r²SCAN+rVV10 gives neutral V(O) (next to 2 Al) in ScAlO3 [R32] (40-atom cell, from the pure elements) (remark: doubtful: it includes the strain energy of another functional's geometry) a ΔEf of 7.42 eV.
PBEsol predicts that a neutral O interstitial in CsO2 [I4/mmm] (under -2% of biaxial strain in the (001) plane, 24-atom cell, Cs-rich) has a ΔEf of 1.48 eV.
SevenNet-0+D3(BJ) (machine-learned potential) predicts that a neutral Hf vacancy in HfO2 [Pca21] (24-atom cell, O-rich) has a ΔEf of 5.27 eV.
SevenNet-l3i5 (machine-learned potential) predicts that neutral Co(Ag) in CoAgAl2 [P4/mmm] (32-atom cell, from the pure elements) has a ΔEf of 0.10 eV.
PBE gives neutral Si(Co) (site 2 of 2) in Co3NiSi8 [I4/mmm] (24-atom cell, from the pure elements) a ΔEf of 3.03 eV.
PBEsol predicts that neutral V(Si) (site 1 of 3) in Ti4Si3Ge [P2/m] (32-atom cell, from the pure elements) has a ΔEf of 2.38 eV.
PBEsol predicts that neutral V(O) (site 1 of 3) in Ta2O5 [Cmmm] (28-atom cell, Ta-rich) has a ΔEf of 1.83 eV.
PBEsol predicts that neutral V(N) in Ga2NP [P3m1] (36-atom cell, from the pure elements) has a ΔEf of 1.69 eV.
optB88-vdW gives neutral V(F) (site 1 of 3) in alpha-CaAlF5 [C2/c] (28-atom cell, from the pure elements) (remark: doubtful: it includes the strain energy of another functional's geometry) a ΔEf of 6.88 eV.
LDA gives a neutral N vacancy in rock-salt HfN [Fm-3m] (32-atom cell, N-rich) a ΔEf of 4.07 eV.
RPBE gives neutral V(O) (next to 1 Al) in In2GaAlO6 [P-6m2] (30-atom cell, from the pure elements) (remark: doubtful: it includes the strain energy of another functional's geometry) a ΔEf of 4.29 eV.
LDA predicts that neutral V(P) in In2PSb [R3m] (28-atom cell, from the pure elements) (remark: doubtful: it includes the strain energy of another functional's geometry) has a ΔEf of 2.11 eV.